Calculated properties

a-Si<sub>3</sub>N<sub>4</sub> surface bearing 4.3 NH<sub>2</sub> groups and 4.3 NH groups per nm², reaction imidazole → N2C3H3* + H* (by N-H scission, opening one of the surface's Si-N bonds), at a gas pressure of 10 Pa, in a 1.16 nm² simulation cell / transition-state theory on ωB97M-V//r2SCAN+rVV10 (remark: r2SCAN+rVV10 missed its lab check on sticking probabilities; its edge-sharing tetrahedra may be unusually reactive; one patch of a glass that a learned potential made; the slab has a lower form) / Arrhenius activation energy of the reaction from the adsorbed state (250 °C) 1.06 eV / log10 of the rate constant of the reaction from the adsorbed state in s⁻¹ (250 °C) 2.3 / log10 of the reverse rate constant in s⁻¹ (250 °C) 3.8 / log10 of the forward rate per site in s⁻¹, ignoring the reverse reaction (250 °C) -2.3
amorphous SiO<sub>2</sub> with 4.1 OH per 100 Å² of surface, reaction O-H* + Hf(NMe2)4 → O-Hf(NMe2)3* + HNMe2 (Hf(NMe2)4 = tetrakis(dimethylamido)hafnium) at a full inhibitor layer of HCOOH (bound by HCOOH + OH* → CHO2* + H2O; 4.1 per nm²), less one molecule per cell,, at a gas pressure of 10 Pa, in a 1.45 nm² simulation cell / transition-state theory on HSE06-D3(BJ)//r2SCAN+rVV10 (remark: not checked against measurements; from a constrained structure, not a true saddle; one patch of a glass that a learned potential made; the slab has a lower form; with estimated vibrations) / Arrhenius activation energy of the reaction from the adsorbed state (250 °C) 0.15 eV / log10 of the rate constant of the reaction from the adsorbed state in s⁻¹ (250 °C) 11.7 / log10 of the reverse rate constant in s⁻¹ (250 °C) 2.8 / log10 of the reaction probability per collision (250 °C) -2.2
bare W(110), reaction Hf(NMe2)4 → C8H23HfN4* + H* (by C-H scission; Hf(NMe2)4 = tetrakis(dimethylamido)hafnium) at a full inhibitor layer of p-toluidine (bound by toluidine → C7H8N* + ½ H2; 2.0 per nm²), less one molecule per cell,, 1.48 nm² cell, gas at 10 Pa / transition-state theory on r2SCAN+rVV10 (remark: not checked against measurements; with estimated vibrations) / Arrhenius activation energy of the reaction from the adsorbed state (250 °C) 0.36 eV / log10 of the prefactor of the reaction from the adsorbed state in s⁻¹ (250 °C) 13.1 / log10 of the rate constant of the reaction from the adsorbed state in s⁻¹ (250 °C) 9.7 / log10 of the reverse rate constant in s⁻¹ (250 °C) -1.3 / log10 of the reaction probability per collision (250 °C) -2.1
Ru(0001) (clean surface), reaction Ru(tmm)(CO)3 → C7H5O3Ru* + H* (by C-H scission; Ru(tmm)(CO)3 = tricarbonyl(trimethylenemethane)ruthenium) at a full inhibitor layer of ethanol (bound by EtOH → C2H5O* + ½ H2; 5.7 per nm²), at a gas pressure of 10 Pa, in a 1.57 nm² simulation cell / transition-state theory on optB88-vdW//r2SCAN+rVV10 (remark: not checked against measurements; an unconfirmed saddle; the inhibitors move aside, over an unknown barrier; with estimated vibrations) / Arrhenius activation energy of the reaction from the adsorbed state (250 °C) 1.26 eV / log10 of the rate constant of the reaction from the adsorbed state in s⁻¹ (250 °C) 0.3 / log10 of the reverse rate constant in s⁻¹ (250 °C) 7.9 / log10 of the reaction probability per collision (250 °C) -12.8
amorphous Al2O3 with 7.2 OH per nm², reaction Mo(CO)6 → Mo(CO)5* + CO at a full inhibitor layer of 1,3-dimethylimidazol-2-ylidene (bound by IMe → IMe*; 0.9 per nm²), 1.11 nm² cell, gas at 10 Pa / transition-state theory on ωB97M-V//r2SCAN+rVV10 (remark: not checked against measurements; one patch of a glass that a learned potential made; the slab has a lower form; with estimated vibrations) / Arrhenius activation energy of the reaction from the adsorbed state (250 °C) 1.10 eV / log10 of the rate constant of the reaction from the adsorbed state in s⁻¹ (250 °C) 2.0 / log10 of the reverse rate constant in s⁻¹ (250 °C) 6.1 / log10 of the reaction probability per collision (250 °C) -6.9